Computed values

Within HSE06 on r²SCAN geometries, an O atom (bonded to 2 Ga and 1 Zn; 3.33 Å from the defect) at an O vacancy (charge +2; the missing O was bonded to 1 In and 2 Ga; nearest metals Ga at 2.2 Å, In at 2.3 Å, Ga at 2.4 Å, Ga at 3.4 Å and Zn at 3.5 Å) in amorphous In-Ga-Zn oxide (In:Ga:Zn = 2:3:1) (remark: such values missed their lab check; a learned potential made the glass) is found to have a ¹⁷O C_Q of 5.77 MHz.
A vanadium substitutional on gallium in ZnGaInO4 (P2/m) (cation-ordered structure, total magnetic moment 0 μB for q = +2 and 1 μB for q = +1) was studied in r²SCAN + one-dimensional multiphonon theory with HSE06 coupling (remark: depends on where the coupling is taken; such values missed their lab check badly, and real capture can be far faster), where its σ_p (direct multiphonon, 300 K, q = +1) equals 8.3e-21 cm².
Within ωB97M-V//ωB97X-D3(BJ), RuI(CO)4⁻(g) → Ru(CO)4(g) + I⁻(g) (remark: not checked against measurements) is found to have a dissociation energy at 0 K of 1.70 eV.
Within r²SCAN+rVV10, interstitial boron in ordered GeSe0.75S0.25 (P-1) (chemically ordered alloy) (remark: the spin is unsure; a lower state may be missing) is found to have an unpaired electron number in the q = +3 state of 0.0, an unpaired electron number in the q = +1 state of 0.0, an unpaired electron number in the q = -1 state of 0.0, an unpaired electron number in the q = -2 state of 1, an unpaired electron number in the q = -3 state of 0.0 and a B local moment for q = -2 (PAW sphere) of 0.09 μB.
An iron substitutional on silicon in zinc-blende SiC was studied in r²SCAN with HSE06 band edges (remark: a further charge may be stable; this method missed its lab check), where its highest stable defect charge state equals 2 e and its lowest thermodynamically stable charge state equals -1 e.
ZrO2 + 6.25 at.% Ge (cation basis), orthorhombic Pbca, antipolar (coherent with the (111) plane of the polar phase at +2% biaxial strain, in its own most stable orientation, one SQS supercell (Zr30Ge2O64)) was studied in r²SCAN+rVV10 (remark: not checked against measurements; the polar phase is strongly distorted), where its energy relative to the polar orthorhombic Pca2_1 film equals 42.2 meV per formula unit.
the gas-phase reaction e + BHF2 → BF2 + H⁺ + 2e was studied in PBE0-D3(BJ)//ωB97X-D3(BJ) (remark: not checked against measurements), where its thermochemical threshold at 0 K equals 18.07 eV.
Within detailed balance with unit sticking on rev-vdW-DF2, CH3NCH2 adsorbed on the nitrogen-terminated (10-11) face of epsilon-phase TaN (remark: this method missed its lab check on binding energies) is found to have a lg(k_des/s⁻¹) at T = 200 °C of -16.0, a lg(k_des/s⁻¹) at T = 300 °C of -10.1 and a lg(k_des/s⁻¹) at T = 400 °C of -6.0.
the gas-phase dissociation TiCp(NH2)2⁺ → Ti(NH2)2⁺ + Cp was studied in ωB97M-V//ωB97X-D3(BJ) (remark: not checked against measurements), where its dissociation energy at 0 K equals 4.17 eV.
Within transition-state theory on ωB97M-V//r²SCAN+rVV10, the reaction PH3 → PH2* + H* (with the H going to the surface's O, opening one of the surface's Si-O bonds) on a-SiO2 with a surface OH coverage of 4.1 per nm² (10 Pa gas pressure, 1.45 nm² cell) (remark: r2SCAN+rVV10 missed its lab check on sticking probabilities; one patch of a glass that a learned potential made; the product can fall back, so it assumes a further step that takes 1 s; the slab has a lower form) is found to have a log10(r_net / s⁻¹) per site at 150 °C, competing reactions neglected of -23.8, a log10(r_net / s⁻¹) per site at 250 °C, competing reactions neglected of -19.4, a log10(r_net / s⁻¹) per site at 350 °C, competing reactions neglected of -17.9 and a log10(r_net / s⁻¹) per site at 450 °C, competing reactions neglected of -16.9.
Ti(NMe2)4 adsorbed on AlN(0001), with NH2 on three in four of the top Al atoms and NH3 on the rest (1.00 intact molecules per nm²) was studied in r²SCAN+rVV10 (remark: the slab has an unscreened polarization field), where its shortest intermolecular-type (nonbonded) H···H distance, adsorbed species to surface equals 2.22 angstrom, its largest adsorption-induced change in Ti-N bond length equals 0.024 angstrom and its largest adsorption-induced change in C-H bond length equals 0.011 angstrom.
A C atom (bonded to H, O and C, and to Ru of the surface) of intact adsorbed benzaldehyde on adsorbate-free Ru(0001) (coverage 0.99 × 10¹⁴ cm⁻²) was studied in r²SCAN on r²SCAN+rVV10 geometries, where its C Bader charge (ground state) equals 0.48 e, its Bader charge on C in the core-hole state, including the charge of the hole equals -0.58 e and its core-hole-induced increase in the adsorbate's Bader electron count (overestimates CT) equals 0.88.
Within transition-state theory on optB88-vdW//r²SCAN+rVV10, the reaction [C5H14NSi]* + Mo(NMe2)4 → NMe2* + [C5H14NSi]Mo(NMe2)3* (Mo(NMe2)4 = tetrakis(dimethylamido)molybdenum) at a full inhibitor layer of (dimethylamino)trimethylsilane (bound by SiMe3(NMe2) → SiC5H14N* + ½ H2; 2.0 per nm²) on clean molybdenum (110) surface (10 Pa gas pressure, 1.54 nm² cell) (remark: not checked against measurements; an unconfirmed saddle; the product can fall back, so it assumes a further step that takes 1 s; with estimated vibrations) is found to have a log10(r_net / s⁻¹) per site at 150 °C, competing reactions neglected of -20.5, a log10(r_net / s⁻¹) per site at 250 °C, competing reactions neglected of -19.8 and a log10(r_net / s⁻¹) per site at 350 °C, competing reactions neglected of -19.3.
The reaction O-H* + Ru(EtCp)2 → O-Ru(EtCp)* + EtCpH (Ru(EtCp)2 = bis(ethylcyclopentadienyl)ruthenium) at a full inhibitor layer of acetic acid (bound by AcOH + OH* → C2H3O2* + H2O; 3.4 per nm²), less one molecule per cell, on native oxide of tungsten, modeled as amorphous WO3 with 4.1 OH per nm² (1.46 nm² surface unit cell) was studied in optB88-vdW//r²SCAN+rVV10 (remark: not checked against measurements; from a constrained structure, not a true saddle; one patch of a glass that a learned potential made), where its transition-state energy relative to the separated reactants equals 0.10 eV and its transition-state energy difference between the inhibited and uninhibited surfaces (inhibited − uninhibited, each at its best site) equals 0.48 eV.
Within GGA-PBEsol, H_i at the (111) twin boundary in MnP-type NiSi (one solute per 1.14 nm² of boundary area) (remark: not checked against measurements; the cut leaves faces that lie above the crystal's plain ones) is found to have a Rice-Wang change in work of separation per solute atom, solute at its most stable site on either fracture surface (negative if embrittling) of -0.73 eV.
Within rev-vdW-DF2//r²SCAN+rVV10, the removal of one surface atom as SiF(g) on Si(100) 2×1 with both atoms of every dimer bearing one Cl, and F in place of 3.4 Cl per nm² (surface unit cell of 1.18 nm²) (remark: not checked against measurements; an upper bound) is found to have an energy of removal at the most favourable site found, using surface ligands where any are needed of 5.58 eV.
the loss of Cl⁻ from InCl(NH2)2 on gas-phase electron attachment to leave neutral In(NH2)2 was studied in CCSD(T)//ωB97X-D3(BJ) (remark: not checked against measurements), where its thermochemical threshold at 0 K equals 0.53 eV.
Interstitial zinc in monoclinic As2Se3 (P2_1/c) was studied in r²SCAN+rVV10, where its QTAIM charge of the Zn atom with the defect in the +2 charge state equals 0.87 e and its QTAIM charge of the Zn atom with the defect in the 0 charge state equals 0.67 e.
Within DD-r²SCAN + one-dimensional multiphonon theory with HSE06 coupling, Cu on Ga's site in β-Ga2O3 (C2/m) (on the Ga site with 6 O neighbours at a mean 2.00 Å, net spin 3 μB at charge +1 and 2 μB at charge 0) (remark: the carrier changes its orbital on the way; the host also self-traps holes; from an extrapolated curve; near or past the s-wave limit, so it only shows fast capture; such values missed their lab check badly, and real capture can be far faster) is found to have a σ_p (direct multiphonon, 300 K, q = 0) of 2.6e-14 cm².
The ligand transfer F* + SiCl4 → Cl* + SiFCl3, which hands Cl to a top La atom (originally bonded to 9 F) on (0001) LaF3 surface (surface unit cell of 1.33 nm²) was studied in ωB97M-V//r²SCAN+rVV10 (remark: r2SCAN+rVV10 missed its lab check on barriers; other bonds change too), where its E(TS) − E(adsorbed state) equals 0.39 eV, its transition-state energy relative to the separated reactants equals -0.31 eV, its barrier for the reverse step, starting from the adsorbed products equals 1.11 eV and its max_(i<j) (E_j − E_i) along the reaction path, including desorption equals 0.68 eV.
Within r²SCAN ΔSCF on r²SCAN+rVV10 geometries, a C atom (bonded to H, O and 2 C; one of 3 alike) of gaseous triisopropoxooxovanadium (VO(OiPr)3) (one molecule in free space) (remark: its lab check passed, but lacked some of these elements) is found to have a C 1s XPS binding energy on the vacuum scale with single-line experimental calibration of 291.95 eV, a C 1s binding energy shift relative to C bonded to 4 H in gas-phase CH4 of 1.11 eV, an initial-state contribution to the carbon 1s chemical shift from carbon with 4 bonded hydrogen neighbours in CH4 vapour of 2.23 eV and a C 1s BE shift due to final-state effects, referenced to C with 4 bonded H neighbors in CH4 vapor of -1.12 eV.
Within ωB97M-V/SMD//B3LYP-D4, the process H2O2 + Ge(OH)(GeH3)(SiH3)2 → H2O + Ge(OH)(GeH3)(SiH3)(OSiH3) in the aqueous phase (1 mol dm⁻³ in pure water, undissociated forms, no explicit solvent) (remark: checked against only a few measurements) is found to have a reaction Gibbs energy Δ_rG at 25 °C of -443.5 kJ/mol and a Δ_rE (electronic) of -457.5 kJ/mol.
gaseous HfOF2 (name: difluorooxohafnium) was studied in ωB97M-V//ωB97X-D3(BJ), where its Hf 6s AO contribution to the excess-electron MO (optimized anion) equals 49 %, its Hf 5d AO contribution to the excess-electron MO (optimized anion) equals 29 %, its weight of the relaxed anion's excess-electron orbital outside the span of the occupied free-atom shells equals 19 % and its excess-electron orbital RMS radius (optimised anion) equals 1.9 angstrom.
A carbon substitutional on nitrogen in beta-Si3N4 (neutral defect with 1 unpaired electron, 2c nitrogen position on the 3-fold axis, 1e20 defects per cm³, direction-averaged) was studied in HSE06 (partly with r²SCAN force constants) + T-matrix and Boltzmann transport (remark: the same calculation in r2SCAN missed its lab check; leaves out scattering by the defect's spin or reorientation; this method makes the pure crystal's conductivity far too high), where its phonon thermal conductivity at 300 K with the defect's mass mismatch but unchanged force constants equals 203 W/(m·K) and its κ_L (300 K, defect IFC perturbation only) equals 175 W/(m·K).
a 4-layer stack of BN in Ab Bc Ca Ab stacking (sites labeled bottom to top, uppercase for anions, external vertical electric field D/ε0, upward taken as positive, frozen geometry) was studied in LDA (remark: not checked against measurements), where its perpendicular electronic 2D polarizability α_2D/ε_0 (slope of potential step vs. external field) equals 8.33 angstrom.
a van der Waals stack of 5 WS2 sheets in the order AbA, BcB, AbA, CaC, AbA (stacking listed bottom to top, anions in uppercase) was studied in rev-vdW-DF2 (remark: not checked against measurements), where its interlayer spacing between layers 1 and 2 from the bottom (nearest atomic planes) equals 3.051 angstrom, its interlayer spacing between layers 2 and 3 from the bottom (nearest atomic planes) equals 3.050 angstrom, its interlayer spacing between layers 3 and 4 from the bottom (nearest atomic planes) equals 3.050 angstrom and its interlayer spacing between layers 4 and 5 from the bottom (nearest atomic planes) equals 3.051 angstrom.
The (6 -1 1) surface of AlNi (Pm-3m) (unreconstructed, vicinal to Al-ended (100), lowest-energy edge termination in PBEsol at midway chemical potentials, whose least coordinated atom is Al with 7 neighbours, with 1 fewer Al atom per period than the crystal and its terraces would have) was studied in r²SCAN+rVV10 on rescaled PBEsol geometries (remark: not checked against measurements), where its E_surf (chemical potentials midway between the pure elements' limits) equals 2.44 J/m².
freestanding monolayer 2H-MoSe2 with CN at the Se site was studied in dielectric-dependent range-separated hybrid r²SCAN, where its lowest-energy charge state for a mid-gap Fermi level equals 0.00 e, its most positive thermodynamically stable charge equals 1 e and its minimum stable charge state equals -1 e.
A Ni atom (bonded to 4 C, and to Al and 2 Ru of the surface) of intact adsorbed NiCp2 on bare RuAl(110) (coverage 1.00 per nm²) was studied in r²SCAN+rVV10 (remark: partly dissociated, with a bond stretched by over 18%), where its shortest Ni–C bond length equals 2.01 angstrom, its longest Ni-C bond distance equals 2.26 angstrom, its Ni–Al(surf) bond length equals 2.38 angstrom, its shortest Ni–Ru_surf bond distance equals 2.48 angstrom, its maximum bond length r_max(Ni–Ru_surf) equals 2.49 angstrom and its z coordinate relative to the highest non-hydrogen atom of the slab without adsorbate equals 1.9 angstrom.
Within HSE06 on r²SCAN geometries, an In atom (bonded to 4 O; 3.87 Å from the defect) at an O vacancy holding one H (charge +1; as H on metal; the missing O was bonded to 2 In and 1 Ga; nearest metals In at 1.8 Å, In at 2.0 Å, Ga at 2.8 Å, In at 3.6 Å and Ga at 3.7 Å) in amorphous In-Ga oxide (In:Ga = 1:1) (remark: such values missed their lab check, which had only other elements; a learned potential made the glass; includes a lasting rearrangement of the glass; the sign means little, as η is near 1) is found to have a quadrupole coupling constant C_Q of ¹¹⁵In of -302 MHz.
The reaction C5H9O2* + H2 → tBuCOOH + H* at a full inhibitor layer of pivalic acid (bound by tBuCOOH + OH* → C5H9O2* + H2O; 3.6 per nm²) on a-Al2O3 with a surface OH coverage of 7.2 per nm² (10 Pa gas pressure, 1.11 nm² cell) was studied in transition-state theory on ωB97M-V//r²SCAN+rVV10 (remark: r2SCAN+rVV10 missed its lab check on layers' densities and losses; a higher saddle may lie on the way; one patch of a glass that a learned potential made; the loss may only thin the layer; the slab has a lower form), where its log10(r_net / s⁻¹) per site at 150 °C, competing reactions neglected equals -18.4, its log10(r_net / s⁻¹) per site at 250 °C, competing reactions neglected equals -13.3, its log10(r_net / s⁻¹) per site at 350 °C, competing reactions neglected equals -9.9 and its log10(r_net / s⁻¹) per site at 450 °C, competing reactions neglected equals -7.5.
Ta on Y's site in YAl3N4 (Cm) (an ordered alloy) was studied in DD-RSH-CAM, where its shortest Ta–N bond length, q = +2 equals 1.90 angstrom, its Ta dopant offset from the lattice site at q = +2 equals 0.03 angstrom, its shortest Ta–N bond length, q = +1 equals 1.94 angstrom, its Ta dopant offset from the lattice site at q = +1 equals 0.17 angstrom, its shortest Ta–N bond length, q = 0 equals 1.94 angstrom and its Ta dopant offset from the lattice site at q = 0 equals 0.27 angstrom.